With rev-vdW-DF2, we obtain for a 2D slab of BiSnSbTe₄ (space group R3m) (1 layer) a CBM depth below vacuum of 4.5 eV.

Calculations on the (100) surface plane of protactinium diantimonide (PaSb₂) (space group P4/nmm) (8.6 Å film) with r2SCAN yield a CBM depth below vacuum of 4.3 eV.

With PBE0@PBE, we obtain for the (010) surface plane of GaPN₂O (space group Cm) (13.2 Å film) a CBM depth below vacuum of 3.4 eV.

Calculations on the (112̄0) surface plane of AlIn₃N₄ (space group P3m1) (3.4 Å film) with PBEsol yield a CBM depth below vacuum of 4.3 eV.

With HSE06@PBE, we obtain for a 2D slab of CdI2-type hafnium diselenide (1 layer) a CBM depth below vacuum of 4.6 eV.

Experimentally, SnO2 (P42/mnm) has an electron affinity of 4.8 eV. Calculations on the (001) surface of rutile SnO2 (space group P42/mnm) (8.1 Å film) with LDA yield a CBM depth below vacuum of 6.3 eV.

With HSE06@PBE, we obtain for the (11-20) surface of InAlO3 (space group R3m) (8.1 Å film) a CBM depth below vacuum of 4.6 eV.

Experiment gives Nb2O5 (phase not stated) an electron affinity of 4.25 eV. Calculations on the (010) surface of Nb2O5 (space group Pmmn) (19.3 Å film) with r2SCAN yield a CBM depth below vacuum of 4.4 eV.

Calculations on a sheet of SnGeSe2 (space group Pmc21) (3 layers) with HSE06@PBE (remark: doubtful) yield a CBM depth below vacuum of 4.1 eV.

With LDA, we obtain for a 2D slab of MoWTe₄ (space group C2/m) (2 layers) a CBM depth below vacuum of 4.0 eV.

With HSE06@PBE, we obtain for W substituting for Mo in a sheet of MoS2 (1 in 12) a CBM depth below vacuum of 3.9 eV.

With PBE0@PBE, we obtain for the (100) surface plane of alpha-cristobalite germanium dioxide (space group P4₁2₁2) (5.0 Å film) a CBM depth below vacuum of 4.0 eV.